DFT results

Calculations on In3Te2Se2 (C2/m) with rev-vdW-DF2 yield a mean atomic volume of 28.3 Å^3/atom.
Calculations on Cu4YSi2 (P42/mnm) with DFT (r2SCAN) yield a formation energy from the elements of -0.40 eV/atom.
With an index that was given by hand, we obtain for Rh2ZnH2 (I4/mmm) (gap: HSE06) (remark: with an index that was given by hand) a mask ΔBF between two pitches of 7.2 nm, a layer thickness d (OD = 3, λ = 193 nm) of 81 nm, a contrast of the reticle's dense line/space pattern of 99.7 %, a n (film, λ = 193 nm) of 2.00 and a k_film(193 nm) of 1.30.
With hybrid DFT (HSE06), we obtain for VLiF4 (P21/c) a calculated energy band gap of 3.58 eV.
Calculations on ScB3O6 (C2) with DFT (r2SCAN) yield an ε(0) of 6.9.
With DFT (r2SCAN), we obtain for AgCu6(110) surface (Immm) a work function of 4.72 eV.
Calculations on Mg4TeSe3(11-23) surface (R3m) with DFT (r2SCAN) yield a surface energy γ of 0.59 J/m2.
With DFT (r2SCAN), we obtain for Co9Hf2Th (R-3m) a mean atomic volume of 13.8 Å^3/atom.
Calculations on ZrY4N5 (I4/mmm) with DFT (r2SCAN) yield a superconducting gap variation across the Fermi surface (r2SCAN, SOC-corrected where applicable) of 484 %, a clean-limit London penetration depth (r2SCAN, with any spin-orbit correction) of 58 nm, a coherence length ξ of the defect-free superconductor from r2SCAN, with any correction for spin-orbit interaction of 1284 nm, a λ⟨ω²⟩ (r2SCAN, with any SOC correction) of 634 meV² and a r2SCAN logarithmically averaged phonon energy ħω_log, with the spin-orbit coupling correction if any of 32.4 meV.
With DFT (r2SCAN), we obtain for Al3Cr (I4/mmm) a largest local moment of 2.74 μB, a saturation magnetic polarisation J_s of 0.00 T, a magnitude of the spin polarisation P at the Fermi energy of 0.00 % and an energetic preference for ferromagnetism over the lowest-lying alternative ordering of -198 meV per magnetic atom.
Calculations on AlB2-type HfB2 with the Boltzmann equation for a metal (on r2SCAN's electron-phonon coupling, with PBEsol's spin-orbit correction) yield an electronic mean free path ℓ at T = 300 K from r²SCAN, with any spin–orbit coupling correction included of 43.8 nm, an electron-phonon resistivity ρ_e-ph at T = 300 K of 5.58 μΩ-cm, a ρ(300 K) for 8 nm × 8 nm wire (r2SCAN, SOC-corrected where applicable) of 28.9 μΩ-cm, a Drude relaxation time at 300 K (r2SCAN, with any spin-orbit correction) of 41.0 fs, a ratio of worst-direction to best-direction resistivity in r2SCAN, after any SOC correction of 1.19 and a phonon-limited resistivity at 300 K along the most conductive direction (r2SCAN, with any spin-orbit correction) of 5.28 μΩ-cm. As measured, it has a resistivity of 10 μΩ cm.
With DFT (r2SCAN), we obtain for Ta6C3N(2-1-13) surface (R3) a surface energy γ of 2.76 J/m2.